Relaxed structures from a DFT study of these cases:
- a single Ir adatom on Si(100)-(2×1), with one H on each dimer atom
- a 2-atom Ir cluster on Si(100)-(2×1), with one H on each dimer atom
- a 3-atom Ir cluster on Si(100)-(2×1), with one H on each dimer atom

They can include metastable forms and reference structures, such as a clean host or a free molecule. Learned potentials proposed many of the starting structures, and made any amorphous part.

A slab (H24IrSi56), relaxed in r2SCAN+rVV10 with the first 32 atoms held:
81
Lattice="10.8715 0 0 0 10.8715 0 0 0 28.8" pbc="T T F"
H 0.804 0.807 2.006
H 6.238 0.805 2
H 1.911 1.913 2.006
H 7.349 1.916 2
H 3.522 3.525 2.006
H 8.956 3.523 2
H 4.629 4.631 2.006
H 10.066 4.633 2
H 0.802 6.241 2
H 6.24 6.243 2.006
H 7.347 7.349 2.006
H 1.913 7.351 2
H 3.52 8.959 2
H 8.958 8.961 2.006
H 4.631 10.069 2
H 10.064 10.067 2.006
Si -0.001 0.001 2.928
Si 5.434 0.001 2.928
Si 2.716 2.719 2.928
Si 8.152 2.719 2.928
Si -0.001 5.437 2.928
Si 5.434 5.437 2.928
Si 2.716 8.155 2.928
Si 8.152 8.155 2.928
Si 4.076 1.36 4.287
Si 9.511 1.36 4.287
Si 1.358 4.078 4.287
Si 6.793 4.078 4.287
Si 4.076 6.796 4.287
Si 9.511 6.796 4.287
Si 1.358 9.514 4.287
Si 6.793 9.514 4.287
Si 8.131 0.02 5.623
Si 5.448 2.701 5.64
Si 2.699 5.458 5.623
Si 0.017 8.141 5.639
Si 2.732 10.858 5.637
Si 10.859 2.73 5.664
Si 8.176 5.413 5.661
Si 5.408 8.181 5.691
Si 4.079 4.095 6.906
Si 9.494 9.51 6.906
Si 1.372 1.346 6.958
Si 6.805 1.362 7.045
Si 1.356 6.784 7.045
Si 6.8 6.789 6.957
Si 9.518 4.071 7.104
Si 4.042 9.547 7.09
Si 2.744 2.748 8.234
Si 10.841 10.845 8.234
Si 5.447 5.402 8.259
Si 8.188 8.142 8.258
Si 8.149 2.697 8.512
Si 0.02 5.44 8.512
Si 5.591 0.037 8.561
Si 2.68 7.998 8.561
Ir 3.431 10.158 9.361
Si 9.588 1.25 9.741
Si 4.121 1.543 9.689
Si 1.468 4.002 9.742
Si 1.174 9.468 9.689
Si 6.72 4.127 9.762
Si 4.166 6.641 9.776
Si 9.462 6.869 9.762
Si 6.948 9.423 9.776
Si 0.545 2.172 10.903
Si 2.228 0.49 10.996
Si 3.241 4.888 11.028
Si 7.648 5.941 10.957
Si 5.942 7.647 10.96
Si 8.701 10.348 11.028
Si 4.956 3.221 11.069
Si 10.368 8.633 11.069
H 0.219 2.498 12.324
H 8.03 5.559 12.349
H 2.517 0.2 12.43
H 5.369 2.824 12.446
H 2.825 5.295 12.402
H 5.575 8.014 12.359
H 10.765 8.22 12.445
H 8.294 10.764 12.402

A slab (H24IrSi56), relaxed in PBEsol with the first 32 atoms held:
81
Lattice="10.8715 0 0 0 10.8715 0 0 0 28.8" pbc="T T F"
H 0.804 0.807 2.006
H 6.238 0.805 2
H 1.911 1.913 2.006
H 7.349 1.916 2
H 3.522 3.525 2.006
H 8.956 3.523 2
H 4.629 4.631 2.006
H 10.066 4.633 2
H 0.802 6.241 2
H 6.24 6.243 2.006
H 7.347 7.349 2.006
H 1.913 7.351 2
H 3.52 8.959 2
H 8.958 8.961 2.006
H 4.631 10.069 2
H 10.064 10.067 2.006
Si -0.001 0.001 2.928
Si 5.434 0.001 2.928
Si 2.716 2.719 2.928
Si 8.152 2.719 2.928
Si -0.001 5.437 2.928
Si 5.434 5.437 2.928
Si 2.716 8.155 2.928
Si 8.152 8.155 2.928
Si 4.076 1.36 4.287
Si 9.511 1.36 4.287
Si 1.358 4.078 4.287
Si 6.793 4.078 4.287
Si 4.076 6.796 4.287
Si 9.511 6.796 4.287
Si 1.358 9.514 4.287
Si 6.793 9.514 4.287
Si 8.129 0.022 5.618
Si 5.447 2.703 5.635
Si 2.696 5.46 5.618
Si 0.015 8.143 5.635
Si 2.734 10.856 5.631
Si 10.862 2.727 5.665
Si 8.179 5.41 5.659
Si 5.41 8.179 5.689
Si 4.076 4.098 6.898
Si 9.492 9.513 6.898
Si 1.377 1.341 6.958
Si 6.803 1.364 7.035
Si 1.354 6.786 7.035
Si 6.802 6.787 6.953
Si 9.52 4.07 7.102
Si 4.044 9.545 7.078
Si 2.746 2.748 8.227
Si 10.842 10.843 8.227
Si 5.445 5.4 8.251
Si 8.19 8.144 8.251
Si 8.144 2.696 8.503
Si 0.022 5.445 8.502
Si 5.597 0.038 8.551
Si 2.68 7.993 8.551
Ir 3.436 10.153 9.337
Si 9.583 1.249 9.727
Si 4.128 1.546 9.677
Si 1.469 4.006 9.726
Si 1.172 9.461 9.677
Si 6.717 4.125 9.751
Si 4.163 6.641 9.766
Si 9.465 6.873 9.752
Si 6.949 9.426 9.766
Si 0.546 2.172 10.875
Si 7.642 5.948 10.932
Si 5.939 7.65 10.939
Si 2.223 0.494 10.966
Si 3.242 4.883 11.014
Si 8.707 10.347 11.014
Si 4.955 3.225 11.061
Si 10.365 8.634 11.061
H 0.228 2.49 12.312
H 8.021 5.568 12.339
H 2.513 0.205 12.414
H 2.824 5.291 12.4
H 5.578 8.011 12.355
H 8.298 10.765 12.4
H 5.37 2.829 12.451
H 10.761 8.22 12.451

A slab (H24IrSi56), relaxed in rev-vdW-DF2 with the first 32 atoms held:
81
Lattice="10.8715 0 0 0 10.8715 0 0 0 28.8" pbc="T T F"
H 0.804 0.807 2.006
H 6.238 0.805 2
H 1.911 1.913 2.006
H 7.349 1.916 2
H 3.522 3.525 2.006
H 8.956 3.523 2
H 4.629 4.631 2.006
H 10.066 4.633 2
H 0.802 6.241 2
H 6.24 6.243 2.006
H 7.347 7.349 2.006
H 1.913 7.351 2
H 3.52 8.959 2
H 8.958 8.961 2.006
H 4.631 10.069 2
H 10.064 10.067 2.006
Si -0.001 0.001 2.928
Si 5.434 0.001 2.928
Si 2.716 2.719 2.928
Si 8.152 2.719 2.928
Si -0.001 5.437 2.928
Si 5.434 5.437 2.928
Si 2.716 8.155 2.928
Si 8.152 8.155 2.928
Si 4.076 1.36 4.287
Si 9.511 1.36 4.287
Si 1.358 4.078 4.287
Si 6.793 4.078 4.287
Si 4.076 6.796 4.287
Si 9.511 6.796 4.287
Si 1.358 9.514 4.287
Si 6.793 9.514 4.287
Si 8.132 0.019 5.631
Si 5.446 2.703 5.649
Si 2.699 5.458 5.63
Si 0.014 8.143 5.648
Si 2.733 10.857 5.649
Si 10.862 2.727 5.676
Si 8.176 5.413 5.671
Si 5.41 8.18 5.702
Si 4.077 4.098 6.926
Si 9.492 9.512 6.926
Si 1.375 1.343 6.984
Si 6.801 6.789 6.98
Si 6.808 1.365 7.056
Si 9.519 4.071 7.122
Si 1.353 6.781 7.056
Si 4.043 9.546 7.109
Si 2.745 2.75 8.265
Si 5.446 5.401 8.289
Si 8.188 8.144 8.289
Si 10.839 10.844 8.265
Si 8.148 2.698 8.537
Si 0.02 5.442 8.537
Si 5.597 0.044 8.583
Si 2.674 7.992 8.583
Ir 3.423 10.166 9.405
Si 4.134 1.555 9.723
Si 1.163 9.455 9.723
Si 9.584 1.251 9.779
Si 1.467 4.005 9.779
Si 6.72 4.127 9.801
Si 4.161 6.645 9.811
Si 9.463 6.869 9.801
Si 6.945 9.428 9.811
Si 0.539 2.179 10.95
Si 7.647 5.942 11.002
Si 5.933 7.657 11.004
Si 2.225 0.493 11.056
Si 4.959 3.225 11.125
Si 3.236 4.895 11.078
Si 10.365 8.63 11.125
Si 8.694 10.354 11.078
H 0.201 2.516 12.377
H 8.036 5.553 12.402
H 5.559 8.03 12.411
H 2.519 0.199 12.499
H 5.381 2.816 12.507
H 2.809 5.313 12.457
H 10.774 8.208 12.507
H 8.276 10.78 12.457

A slab (H24Ir2Si56), relaxed in r2SCAN+rVV10 with the first 32 atoms held:
82
Lattice="10.8715 0 0 0 10.8715 0 0 0 28.8" pbc="T T F"
H 0.804 0.807 2.006
H 6.238 0.805 2
H 1.911 1.913 2.006
H 7.349 1.916 2
H 3.522 3.525 2.006
H 8.956 3.523 2
H 4.629 4.631 2.006
H 10.066 4.633 2
H 0.802 6.241 2
H 6.24 6.243 2.006
H 7.347 7.349 2.006
H 1.913 7.351 2
H 3.52 8.959 2
H 8.958 8.961 2.006
H 4.631 10.069 2
H 10.064 10.067 2.006
Si -0.001 0.001 2.928
Si 5.434 0.001 2.928
Si 2.716 2.719 2.928
Si 8.152 2.719 2.928
Si -0.001 5.437 2.928
Si 5.434 5.437 2.928
Si 2.716 8.155 2.928
Si 8.152 8.155 2.928
Si 4.076 1.36 4.287
Si 9.511 1.36 4.287
Si 1.358 4.078 4.287
Si 6.793 4.078 4.287
Si 4.076 6.796 4.287
Si 9.511 6.796 4.287
Si 1.358 9.514 4.287
Si 6.793 9.514 4.287
Si 2.731 0.019 5.621
Si 2.703 5.42 5.62
Si 10.853 8.141 5.621
Si 5.452 8.168 5.621
Si 8.139 0.017 5.669
Si 5.45 2.705 5.669
Si 10.854 2.733 5.669
Si 8.166 5.421 5.669
Si 1.183 6.621 6.95
Si 1.363 1.347 6.967
Si 4.07 4.091 6.967
Si 6.78 6.801 6.967
Si 9.524 9.508 6.967
Si 4.251 9.689 6.95
Si 6.812 1.379 7.109
Si 9.493 4.059 7.109
Si 2.716 8.155 7.741
Si 2.716 2.72 8.288
Si 5.345 5.526 8.303
Si 8.152 8.155 8.289
Si 0.088 10.783 8.304
Si 8.152 2.719 8.546
Si 5.52 0.088 8.623
Si 10.784 5.351 8.622
Ir 1.579 7.016 9.344
Ir 3.854 9.293 9.344
Si 9.639 1.233 9.755
Si 4.015 1.486 9.822
Si 1.417 3.953 9.823
Si 6.666 4.205 9.755
Si 4.007 6.865 9.8
Si 9.386 6.856 9.823
Si 1.426 9.444 9.801
Si 6.918 9.454 9.823
Si 2.284 0.42 11.043
Si 0.546 2.119 11.022
Si 4.887 3.319 11.021
Si 3.149 5.018 11.043
Si 7.552 5.984 11.021
Si 5.854 7.722 11.043
Si 10.45 8.588 11.043
Si 8.752 10.326 11.022
H 2.683 0.124 12.45
H 0.152 2.46 12.422
H 5.282 2.978 12.421
H 7.893 5.59 12.421
H 8.411 10.72 12.422
H 2.751 5.315 12.45
H 5.557 8.12 12.45
H 10.747 8.188 12.45

A slab (H24Ir2Si56), relaxed in PBEsol with the first 32 atoms held:
82
Lattice="10.8715 0 0 0 10.8715 0 0 0 28.8" pbc="T T F"
H 0.804 0.807 2.006
H 6.238 0.805 2
H 1.911 1.913 2.006
H 7.349 1.916 2
H 3.522 3.525 2.006
H 8.956 3.523 2
H 4.629 4.631 2.006
H 10.066 4.633 2
H 0.802 6.241 2
H 6.24 6.243 2.006
H 7.347 7.349 2.006
H 1.913 7.351 2
H 3.52 8.959 2
H 8.958 8.961 2.006
H 4.631 10.069 2
H 10.064 10.067 2.006
Si -0.001 0.001 2.928
Si 5.434 0.001 2.928
Si 2.716 2.719 2.928
Si 8.152 2.719 2.928
Si -0.001 5.437 2.928
Si 5.434 5.437 2.928
Si 2.716 8.155 2.928
Si 8.152 8.155 2.928
Si 4.076 1.36 4.287
Si 9.511 1.36 4.287
Si 1.358 4.078 4.287
Si 6.793 4.078 4.287
Si 4.076 6.796 4.287
Si 9.511 6.796 4.287
Si 1.358 9.514 4.287
Si 6.793 9.514 4.287
Si 2.733 0.014 5.619
Si 2.7 5.424 5.619
Si 10.858 8.139 5.619
Si 5.447 8.171 5.619
Si 8.14 0.017 5.663
Si 5.45 2.707 5.663
Si 10.854 2.732 5.663
Si 8.165 5.421 5.663
Si 1.364 1.345 6.956
Si 4.069 4.093 6.956
Si 1.159 6.597 6.952
Si 6.779 6.803 6.956
Si 9.526 9.507 6.956
Si 4.274 9.713 6.953
Si 6.819 1.385 7.096
Si 9.486 4.053 7.096
Si 2.717 8.154 7.706
Si 2.716 2.719 8.275
Si 5.334 5.537 8.288
Si 8.152 8.155 8.275
Si 0.099 10.773 8.287
Si 8.152 2.719 8.542
Si 5.545 0.112 8.623
Si 10.76 5.326 8.623
Ir 1.562 7 9.331
Ir 3.872 9.31 9.33
Si 9.65 1.222 9.735
Si 6.655 4.217 9.735
Si 4.027 1.498 9.806
Si 1.407 3.94 9.806
Si 9.374 6.845 9.806
Si 3.985 6.887 9.759
Si 1.448 9.423 9.759
Si 6.931 9.465 9.806
Si 2.318 0.386 11.003
Si 0.576 2.078 10.993
Si 4.857 3.36 10.993
Si 3.115 5.052 11.003
Si 7.512 6.014 10.993
Si 5.82 7.756 11.004
Si 10.485 8.553 11.003
Si 8.793 10.296 10.993
H 2.702 0.096 12.428
H 0.194 2.4 12.414
H 5.239 3.038 12.414
H 2.731 5.342 12.428
H 7.834 5.632 12.414
H 5.529 8.14 12.429
H 10.776 8.17 12.428
H 8.472 10.677 12.414

A slab (H24Ir2Si56), relaxed in rev-vdW-DF2 with the first 32 atoms held:
82
Lattice="10.8715 0 0 0 10.8715 0 0 0 28.8" pbc="T T F"
H 0.804 0.807 2.006
H 6.238 0.805 2
H 1.911 1.913 2.006
H 7.349 1.916 2
H 3.522 3.525 2.006
H 8.956 3.523 2
H 4.629 4.631 2.006
H 10.066 4.633 2
H 0.802 6.241 2
H 6.24 6.243 2.006
H 7.347 7.349 2.006
H 1.913 7.351 2
H 3.52 8.959 2
H 8.958 8.961 2.006
H 4.631 10.069 2
H 10.064 10.067 2.006
Si -0.001 0.001 2.928
Si 5.434 0.001 2.928
Si 2.716 2.719 2.928
Si 8.152 2.719 2.928
Si -0.001 5.437 2.928
Si 5.434 5.437 2.928
Si 2.716 8.155 2.928
Si 8.152 8.155 2.928
Si 4.076 1.36 4.287
Si 9.511 1.36 4.287
Si 1.358 4.078 4.287
Si 6.793 4.078 4.287
Si 4.076 6.796 4.287
Si 9.511 6.796 4.287
Si 1.358 9.514 4.287
Si 6.793 9.514 4.287
Si 2.728 0.023 5.63
Si 2.706 5.416 5.63
Si 10.849 8.144 5.63
Si 5.456 8.166 5.63
Si 8.138 0.015 5.681
Si 5.448 2.705 5.681
Si 10.856 2.733 5.681
Si 8.167 5.423 5.681
Si 1.364 1.349 6.992
Si 4.069 4.089 6.992
Si 1.156 6.594 6.952
Si 6.782 6.802 6.992
Si 9.523 9.508 6.992
Si 4.277 9.715 6.952
Si 6.809 1.375 7.131
Si 9.496 4.062 7.131
Si 2.714 8.157 7.692
Si 2.716 2.719 8.325
Si 5.349 5.522 8.335
Si 8.152 8.155 8.326
Si 0.084 10.787 8.335
Si 8.152 2.719 8.573
Si 5.526 0.093 8.678
Si 10.778 5.345 8.677
Ir 1.587 7.026 9.341
Ir 3.845 9.284 9.341
Si 9.634 1.238 9.794
Si 6.671 4.2 9.794
Si 4.015 6.856 9.834
Si 1.417 9.454 9.835
Si 4.008 1.485 9.875
Si 1.425 3.953 9.875
Si 9.387 6.863 9.875
Si 6.918 9.446 9.875
Si 2.272 0.423 11.1
Si 0.533 2.128 11.079
Si 4.899 3.311 11.079
Si 3.161 5.016 11.1
Si 7.561 5.972 11.079
Si 5.856 7.71 11.1
Si 10.449 8.6 11.1
Si 8.744 10.338 11.079
H 2.68 0.108 12.512
H 0.119 2.482 12.481
H 5.313 2.957 12.482
H 2.753 5.331 12.511
H 7.915 5.558 12.482
H 5.541 8.118 12.512
H 10.764 8.191 12.512
H 8.389 10.752 12.481

A slab (H24Ir3Si56, net moment 1 μB), relaxed in r2SCAN+rVV10 with the first 32 atoms held:
83
Lattice="10.8715 0 0 0 10.8715 0 0 0 28.8" pbc="T T F"
H 0.804 0.807 2.006
H 6.238 0.805 2
H 1.911 1.913 2.006
H 7.349 1.916 2
H 3.522 3.525 2.006
H 8.956 3.523 2
H 4.629 4.631 2.006
H 10.066 4.633 2
H 0.802 6.241 2
H 6.24 6.243 2.006
H 7.347 7.349 2.006
H 1.913 7.351 2
H 3.52 8.959 2
H 8.958 8.961 2.006
H 4.631 10.069 2
H 10.064 10.067 2.006
Si -0.001 0.001 2.928
Si 5.434 0.001 2.928
Si 2.716 2.719 2.928
Si 8.152 2.719 2.928
Si -0.001 5.437 2.928
Si 5.434 5.437 2.928
Si 2.716 8.155 2.928
Si 8.152 8.155 2.928
Si 4.076 1.36 4.287
Si 9.511 1.36 4.287
Si 1.358 4.078 4.287
Si 6.793 4.078 4.287
Si 4.076 6.796 4.287
Si 9.511 6.796 4.287
Si 1.358 9.514 4.287
Si 6.793 9.514 4.287
Si 8.125 0.031 5.641
Si 5.492 2.669 5.617
Si 2.706 5.445 5.621
Si 0.006 8.159 5.606
Si 2.74 10.854 5.623
Si 10.864 2.736 5.657
Si 8.159 5.399 5.697
Si 5.438 8.118 5.672
Si 4.109 4.037 6.842
Si 1.401 1.367 6.94
Si 9.536 9.549 6.892
Si 1.315 6.79 6.973
Si 6.834 6.821 7.04
Si 6.855 1.416 7.095
Si 9.54 4.084 7.109
Si 4.247 9.768 7.071
Si 10.843 0.069 8.21
Si 2.806 2.723 8.216
Ir 4.849 7.724 8.184
Si 8.29 8.175 8.273
Si 5.152 5.344 8.425
Si 8.172 2.8 8.538
Si 0.055 5.459 8.454
Si 5.684 0.063 8.628
Si 2.473 7.782 8.718
Ir 3.589 9.923 9.386
Si 1.77 4.287 9.615
Si 4.114 1.476 9.723
Si 9.764 1.48 9.736
Si 1.207 9.643 9.683
Si 6.694 4.218 9.812
Si 9.56 6.891 9.765
Si 7.253 9.599 9.788
Ir 3.519 6.05 9.968
Si 4.373 8.093 10.65
Si 0.789 2.451 10.813
Si 2.236 0.532 10.949
Si 7.783 5.969 10.992
Si 10.464 8.695 11.033
Si 8.959 10.562 11.038
Si 5.173 2.986 11.172
Si 6.572 7.994 11.372
Si 3.434 4.518 11.639
H 0.4 2.694 12.238
H 8.249 5.475 12.324
H 8.465 0.04 12.403
H 2.508 0.221 12.38
H 5.773 2.293 12.353
H 0.076 8.296 12.386
H 2.6 4.264 12.848
H 6.805 8.461 12.773

A slab (H24Ir3Si56, net moment 0.9 μB), relaxed in PBEsol with the first 32 atoms held:
83
Lattice="10.8715 0 0 0 10.8715 0 0 0 28.8" pbc="T T F"
H 0.804 0.807 2.006
H 6.238 0.805 2
H 1.911 1.913 2.006
H 7.349 1.916 2
H 3.522 3.525 2.006
H 8.956 3.523 2
H 4.629 4.631 2.006
H 10.066 4.633 2
H 0.802 6.241 2
H 6.24 6.243 2.006
H 7.347 7.349 2.006
H 1.913 7.351 2
H 3.52 8.959 2
H 8.958 8.961 2.006
H 4.631 10.069 2
H 10.064 10.067 2.006
Si -0.001 0.001 2.928
Si 5.434 0.001 2.928
Si 2.716 2.719 2.928
Si 8.152 2.719 2.928
Si -0.001 5.437 2.928
Si 5.434 5.437 2.928
Si 2.716 8.155 2.928
Si 8.152 8.155 2.928
Si 4.076 1.36 4.287
Si 9.511 1.36 4.287
Si 1.358 4.078 4.287
Si 6.793 4.078 4.287
Si 4.076 6.796 4.287
Si 9.511 6.796 4.287
Si 1.358 9.514 4.287
Si 6.793 9.514 4.287
Si 8.121 0.035 5.636
Si 5.495 2.665 5.612
Si 2.705 5.447 5.615
Si 0.003 8.163 5.602
Si 2.736 10.857 5.618
Si 10.864 2.737 5.656
Si 8.167 5.395 5.69
Si 5.437 8.116 5.671
Si 4.116 4.045 6.827
Si 1.403 1.37 6.939
Si 9.53 9.552 6.885
Si 1.319 6.796 6.962
Si 6.835 6.802 7.036
Si 6.859 1.419 7.093
Si 9.544 4.085 7.11
Si 4.252 9.785 7.059
Si 10.835 0.075 8.202
Si 2.813 2.732 8.206
Ir 4.876 7.761 8.184
Si 8.287 8.168 8.262
Si 5.168 5.368 8.393
Si 0.06 5.47 8.446
Si 8.169 2.805 8.54
Si 5.694 0.068 8.63
Si 2.492 7.79 8.698
Ir 3.594 9.943 9.384
Si 1.802 4.326 9.586
Si 4.121 1.489 9.71
Si 9.781 1.5 9.731
Si 1.21 9.647 9.666
Si 6.684 4.235 9.799
Si 9.564 6.897 9.754
Si 7.264 9.603 9.774
Ir 3.546 6.07 9.946
Si 4.393 8.116 10.649
Si 0.829 2.476 10.779
Si 2.237 0.54 10.927
Si 7.782 5.979 10.975
Si 10.463 8.699 11.016
Si 8.978 10.568 11.02
Si 5.156 3.011 11.158
Si 6.598 8.006 11.368
Si 3.405 4.526 11.611
H 0.44 2.708 12.22
H 8.251 5.48 12.317
H 8.472 0.031 12.398
H 2.498 0.24 12.374
H 5.755 2.325 12.36
H 0.075 8.3 12.383
H 2.545 4.281 12.819
H 6.842 8.479 12.778

A slab (H24Ir3Si56, net moment 1 μB), relaxed in rev-vdW-DF2 with the first 32 atoms held:
83
Lattice="10.8715 0 0 0 10.8715 0 0 0 28.8" pbc="T T F"
H 0.804 0.807 2.006
H 6.238 0.805 2
H 1.911 1.913 2.006
H 7.349 1.916 2
H 3.522 3.525 2.006
H 8.956 3.523 2
H 4.629 4.631 2.006
H 10.066 4.633 2
H 0.802 6.241 2
H 6.24 6.243 2.006
H 7.347 7.349 2.006
H 1.913 7.351 2
H 3.52 8.959 2
H 8.958 8.961 2.006
H 4.631 10.069 2
H 10.064 10.067 2.006
Si -0.001 0.001 2.928
Si 5.434 0.001 2.928
Si 2.716 2.719 2.928
Si 8.152 2.719 2.928
Si -0.001 5.437 2.928
Si 5.434 5.437 2.928
Si 2.716 8.155 2.928
Si 8.152 8.155 2.928
Si 4.076 1.36 4.287
Si 9.511 1.36 4.287
Si 1.358 4.078 4.287
Si 6.793 4.078 4.287
Si 4.076 6.796 4.287
Si 9.511 6.796 4.287
Si 1.358 9.514 4.287
Si 6.793 9.514 4.287
Si 8.125 0.03 5.648
Si 5.488 2.673 5.629
Si 2.708 5.444 5.63
Si 0.001 8.164 5.613
Si 2.741 10.851 5.637
Si 10.87 2.732 5.666
Si 8.16 5.397 5.704
Si 5.437 8.115 5.69
Si 4.112 4.044 6.869
Si 9.532 9.551 6.912
Si 1.406 1.365 6.966
Si 1.319 6.797 6.978
Si 6.859 1.419 7.106
Si 9.547 4.086 7.117
Si 6.832 6.811 7.064
Si 4.253 9.769 7.095
Si 10.843 0.067 8.24
Si 2.802 2.736 8.252
Ir 4.87 7.723 8.257
Si 8.287 8.172 8.301
Si 5.135 5.337 8.487
Si 0.058 5.464 8.469
Si 8.182 2.801 8.553
Si 5.693 0.076 8.659
Si 2.472 7.769 8.743
Ir 3.593 9.93 9.432
Si 1.771 4.314 9.656
Si 1.204 9.638 9.723
Si 4.117 1.49 9.762
Si 9.77 1.488 9.771
Si 6.715 4.212 9.84
Si 9.567 6.893 9.798
Si 7.247 9.596 9.823
Ir 3.509 6.041 10.058
Si 4.357 8.113 10.753
Si 0.787 2.475 10.861
Si 2.231 0.542 11
Si 7.795 5.963 11.035
Si 10.46 8.696 11.084
Si 8.953 10.57 11.082
Si 5.244 2.951 11.224
Si 6.582 7.992 11.428
Si 3.551 4.521 11.753
H 0.382 2.705 12.295
H 2.51 0.223 12.439
H 5.88 2.204 12.366
H 8.274 5.458 12.369
H 0.073 8.29 12.446
H 8.45 0.059 12.452
H 6.855 8.468 12.83
H 2.658 4.167 12.909
